DFT results

- BaCr2O5 (Pmmn), +3% uniaxial strain along [001]: HSE06 hybrid DFT calculated E_g 2.82 eV